| Crystal | System | Method | Remark | Result |
|---|---|---|---|---|
| surface reaction H<sub>2</sub>(ad) → 2 H(ad) on Ru(0001) with coadsorbed C<sub>2</sub>H<sub>5</sub> (3.9 nm⁻²) | 1.02 nm² cell | harmonic transition-state theory on r2SCAN+rVV10//rev-vdW-DF2 | the same calculation in rev-vdW-DF2 missed its lab check on clean surfaces' barriers; an adsorbed state may be short-lived | log10 of the forward rate constant in s⁻¹ (200 °C) 11.4; log10 of the forward rate constant in s⁻¹ (300 °C) 11.8; log10 of the forward rate constant in s⁻¹ (400 °C) 12.0 |
| reaction Rh(MeCp)(chd)* + H* → Rh(chd)* + MeCpH* on Rh(111) | MeCpH: 1-methylcyclopentadiene, chd: 1,3-cyclohexadiene | harmonic transition-state theory on optB88-vdW//rev-vdW-DF2 | the same calculation in rev-vdW-DF2 missed its lab check on barriers; the saddle is only one stage's, and another may be higher; DFT didn't follow the whole path; the saddle is mainly another motion than the bond's breaking | log10 of the forward rate constant in s⁻¹ (200 °C, per site at unit coverages) 2.7; log10 of the forward rate constant in s⁻¹ (300 °C, per site at unit coverages) 4.4; log10 of the forward rate constant in s⁻¹ (400 °C, per site at unit coverages) 5.6; log10 of the backward rate constant in s⁻¹ (300 °C, per site at unit coverages) -8.2 |
| elementary step CCHCH(C)O* + * → CCHCHO* + C* on Ir(111) | - | harmonic transition-state theory on r2SCAN+rVV10//rev-vdW-DF2 | the same calculation in rev-vdW-DF2 missed its lab check on barriers | log10 of the forward rate constant in s⁻¹ (200 °C) 7.4; log10 of the forward rate constant in s⁻¹ (300 °C) 8.4; log10 of the forward rate constant in s⁻¹ (400 °C) 9.2; log10 of the backward rate constant in s⁻¹ (300 °C, per site at unit coverages) -0.5 |
| the reaction BH* → B* + H* on Mo(110) precovered with 8.0 O per nm² | 1.12 nm² cell | harmonic transition-state theory on RPBE//rev-vdW-DF2 | the barrier may be too high, as the path starts above the reactants' lowest state | log10 of the forward rate constant in s⁻¹ (200 °C) 6.5; log10 of the forward rate constant in s⁻¹ (300 °C) 7.6; log10 of the forward rate constant in s⁻¹ (400 °C) 8.4; log10 of the backward rate constant in s⁻¹ (300 °C, per site at unit coverages) 9.7 |
| the reaction Ir(CH2CHCH2)2* → Ir(CH2CHCH2)* + CH2CHCH2* on Al/Ir-terminated IrAl(110) | - | harmonic transition-state theory on RPBE//rev-vdW-DF2 | a bond is so stretched that an adsorbate may be little more than its pieces; no saddle, and the path may rise further | log10 of the forward rate constant in s⁻¹ (200 °C) 8.7; log10 of the forward rate constant in s⁻¹ (300 °C) 9.4; log10 of the forward rate constant in s⁻¹ (400 °C) 9.9 |
| surface reaction CH<sub>3</sub>OH(ads) → CH<sub>3</sub>(ads) + OH(ads) on Mo/N-terminated β-Mo<sub>2</sub>N(001) | - | harmonic transition-state theory on RPBE//rev-vdW-DF2 | - | log10 of the forward rate constant in s⁻¹ (200 °C) -0.8; log10 of the forward rate constant in s⁻¹ (300 °C) 1.6; log10 of the forward rate constant in s⁻¹ (400 °C) 3.3; log10 of the backward rate constant in s⁻¹ (300 °C, per site at unit coverages) -5.5; log10 of the reaction probability per collision from the gas (300 °C) -12.2 |
| O-transfer step from adsorbed CHCCHO to the Cu(111) surface, CHCCHO* → CHCCH* + O* | - | harmonic transition-state theory on optB88-vdW//rev-vdW-DF2 | the same calculation in rev-vdW-DF2 missed its lab check on barriers | log10 of the forward rate constant in s⁻¹ (200 °C) -4.2; log10 of the forward rate constant in s⁻¹ (300 °C) -1.2; log10 of the forward rate constant in s⁻¹ (400 °C) 1.0; log10 of the backward rate constant in s⁻¹ (300 °C, per site at unit coverages) 5.2; log10 of the reaction probability per collision from the gas (300 °C) -5.2 |
| C<sub>2</sub>H<sub>2</sub>* → CHC* + H* on Al/Sc-terminated Al<sub>3</sub>Sc(111) | - | harmonic transition-state theory on optB88-vdW//rev-vdW-DF2 | the same calculation in rev-vdW-DF2 missed its lab check on barriers | log10 of the forward rate constant in s⁻¹ (200 °C) -0.7; log10 of the forward rate constant in s⁻¹ (300 °C) 1.8; log10 of the forward rate constant in s⁻¹ (400 °C) 3.5; log10 of the backward rate constant in s⁻¹ (300 °C, per site at unit coverages) 3.8; log10 of the reaction probability per collision from the gas (300 °C) 0.0 |
| elementary step *H<sub>2</sub>O + *O → 2 *OH over W(110) | - | harmonic transition-state theory on r2SCAN+rVV10//rev-vdW-DF2 | the same calculation in rev-vdW-DF2 missed its lab check on barriers; a lower minimum lies just before the saddle | log10 of the forward rate constant in s⁻¹ (200 °C, per site at unit coverages) 9.4; log10 of the forward rate constant in s⁻¹ (300 °C, per site at unit coverages) 9.9; log10 of the forward rate constant in s⁻¹ (400 °C, per site at unit coverages) 10.2 |
| splitting of Al(C<sub>2</sub>H<sub>5</sub>)<sub>3</sub>F* into Al(C<sub>2</sub>H<sub>5</sub>)<sub>2</sub>F* + C<sub>2</sub>H<sub>5</sub>* on the mixed aluminum/rhodium-terminated RhAl(110) surface | - | harmonic transition-state theory on r2SCAN+rVV10//rev-vdW-DF2 | the same calculation in rev-vdW-DF2 missed its lab check on barriers; a bond is so stretched that an adsorbate may be little more than its pieces | log10 of the forward rate constant in s⁻¹ (200 °C) 11.9; log10 of the forward rate constant in s⁻¹ (300 °C) 12.2; log10 of the forward rate constant in s⁻¹ (400 °C) 12.4 |
| surface reaction SiH<sub>4</sub>_ads + Cl_ads → SiH<sub>3</sub>_ads + HCl_ads on Si-terminated tetragonal MoSi<sub>2</sub>(112) | - | harmonic transition-state theory on rev-vdW-DF2 | this method missed its lab check on barriers | log10 of the forward rate constant in s⁻¹ (200 °C, per site at unit coverages) -3.2; log10 of the forward rate constant in s⁻¹ (300 °C, per site at unit coverages) -0.7; log10 of the forward rate constant in s⁻¹ (400 °C, per site at unit coverages) 1.1; log10 of the backward rate constant in s⁻¹ (300 °C, per site at unit coverages) 5.2 |
| dissociation of SiClOC(CH<sub>3</sub>)(CHC(CH<sub>3</sub>)(O))* into acac* and SiCl* on Si-terminated IrSi(011) (b < a < c setting) | acac: acetylacetonate | harmonic transition-state theory on rev-vdW-DF2 | this method missed its lab check on barriers | log10 of the forward rate constant in s⁻¹ (200 °C) 1.4; log10 of the forward rate constant in s⁻¹ (300 °C) 3.7; log10 of the forward rate constant in s⁻¹ (400 °C) 5.4; log10 of the backward rate constant in s⁻¹ (300 °C, per site at unit coverages) 10.5 |
| CH<sub>3</sub>CH(CH<sub>3</sub>)NCCH<sub>3</sub>* → CH<sub>3</sub>C(CH<sub>3</sub>)NCCH<sub>3</sub>* + H* on the Al-terminated θ-CuAl<sub>2</sub>(001) surface | - | harmonic transition-state theory on RPBE//rev-vdW-DF2 | - | log10 of the forward rate constant in s⁻¹ (200 °C) 4.3; log10 of the forward rate constant in s⁻¹ (300 °C) 5.7; log10 of the forward rate constant in s⁻¹ (400 °C) 6.7; log10 of the backward rate constant in s⁻¹ (300 °C, per site at unit coverages) 7.6 |
| surface decomposition of SiF2I2* to SiFI2* + F* on the Si termination of TiSi2(111) in the C54 phase | - | harmonic transition-state theory on rev-vdW-DF2 | this method missed its lab check on barriers; a lower path, on which other bonds change too, may exist; only an estimate, as no saddle converged | log10 of the forward rate constant in s⁻¹ (200 °C) 6.1; log10 of the forward rate constant in s⁻¹ (300 °C) 7.4; log10 of the forward rate constant in s⁻¹ (400 °C) 8.3; log10 of the backward rate constant in s⁻¹ (300 °C, per site at unit coverages) 1.7; log10 of the reaction probability per collision from the gas (300 °C) -6.0 |